Computed values

Crystal, Space group, System, Theory, E_strain [meV per atom], "Uniaxial stress (+ tensile, − compressive) [GPa]"
SnBi4S7, P-3m1, under uniaxial strain of -1.2% in the [11-20] direction, LDA, 0.868, -0.950